| Compound | Space group | Case | Theory | Remark | Result |
|---|---|---|---|---|---|
| CaPb2O2Cl2 | C2/m | freestanding sheet, 2 layers thick | vdW-DF2 | - | hole mass (harmonic mean over directions) 2.946 m_e |
| ordered AgAl0.5Ga0.5Te2 | I-4 | - | DFT-PBEsol | - | hole mass (harmonic mean over directions) 0.159 m_e; shear modulus (Hill average) 17.83 GPa; Young's modulus (Hill average) 47.76 GPa; highest zone-centre vibration of the computed cell 297.8 cm⁻¹; energy of mixing from AgAlTe2 and AgGaTe2 in the I-42d structure 0.956 meV/atom; Poisson's ratio (Hill average) 0.340 |
| ordered Cd0.25Hg0.5Zn0.25S | P3m1 | - | DFT-r2SCAN | - | hole mass (harmonic mean over directions) 0.230 m_e |
| ordered Sn0.75Si0.25STe | P1 | - | r2SCAN+D3(BJ) | - | hole mass (harmonic mean over directions) 1.487 m_e; median energy of the optical transitions 4.631 eV; energy of mixing from SiSTe and SnSTe in the P21/c structure -0.220 meV/atom |
| Ba2Sr2SO3 | I4/mmm | - | SG4 | doubtful | hole mass (harmonic mean over directions) 0.968 m_e |
| YScC3N6 | Cm | - | DFT-PBEsol | doubtful | hole mass (harmonic mean over directions) 1.288 m_e |
| ordered Mg0.5Cd0.5TiN2 | Pc | - | DFT-PBEsol | - | hole mass (harmonic mean over directions) 1.016 m_e |
| beta-cristobalite SiO2 | Fd-3m | - | DFT-HSE06 | doubtful | hole mass (harmonic mean over directions) 1.473 m_e |
| CaTl2PbBr6 | R3 | - | DFT-PBEsol | doubtful | hole mass (harmonic mean over directions) 2.039 m_e |
| BiSBr | P21/m | freestanding sheet, 2 layers thick | r2SCAN+D3(BJ) | - | hole mass (harmonic mean over directions) 1.337 m_e |
| Al2V2O7 | C2/c | - | r2SCAN+D3(BJ)-ATM | - | hole mass (harmonic mean over directions) 2.409 m_e; largest spin moment on one atom 0.830 μB |
| ordered GaTe0.375Se0.625 | Cm | - | rVV10 | doubtful: the gap is so narrow that the bands may be inverted | hole mass (harmonic mean over directions) 0.175 m_e |
| Rb2ScAlF4Cl4 | I4/mmm | - | SCAN+rVV10 | - | hole mass (harmonic mean over directions) 1.612 m_e; energy of mixing from RbScF2Cl2 and RbAlF2Cl2 in the P4/mmm structure -14.59 meV/atom |
| Cs2PoAt6 | Fm-3m | - | DFT-r2SCAN | doubtful | hole mass (harmonic mean over directions) 0.749 m_e |
| NaNbRhIn | F-43m | - | DFT-PBEsol | doubtful | hole mass (harmonic mean over directions) 0.348 m_e |
| CsK2Br3 | Immm | - | r2SCAN+D4 | - | hole mass (harmonic mean over directions) 1.516 m_e |
| ordered Al0.5Ga0.5SI | Pc | - | HSE06+D3(BJ) | - | hole mass (harmonic mean over directions) 0.720 m_e; shear modulus (Hill average) 14.14 GPa; Young's modulus (Hill average) 34.84 GPa; highest zone-centre vibration of the computed cell 445.4 cm⁻¹; energy of mixing from GaSI and AlSI in the Pmn21 structure 0.676 meV/atom; Poisson's ratio (Hill average) 0.232 |
| Na2CdSiSe3S | Cm | - | AM05 | - | hole mass (harmonic mean over directions) 0.821 m_e; energy of mixing from Na2CdSiSe4 and Na2CdSiS4 in the I-42m structure 1.910 meV/atom |
| Al6PAs5 | C2 | - | DFT-PBEsol | - | hole mass (harmonic mean over directions) 0.251 m_e; shear modulus (Hill average) 40.52 GPa; Young's modulus (Hill average) 102.9 GPa; Poisson's ratio (Hill average) 0.270; Vickers hardness (empirical estimate) 6.118 GPa |
| ordered K0.5Rb1.5Al2As2O | P1 | - | DFT-HSE06 | doubtful | hole mass (harmonic mean over directions) 0.465 m_e |
| SnTiO3 | P21/m | - | r2SCAN+rVV10 | - | hole mass (harmonic mean over directions) 1.135 m_e |
| CsKS | Pnma | - | optB88-vdW | doubtful | hole mass (harmonic mean over directions) 1.654 m_e |
| MgSn2O3 | Pmmn | - | rVV10 | - | hole mass (harmonic mean over directions) 0.804 m_e |
| Pb6STe2Se3 | C2/m | - | DFT-PBEsol | doubtful | hole mass (harmonic mean over directions) 0.105 m_e |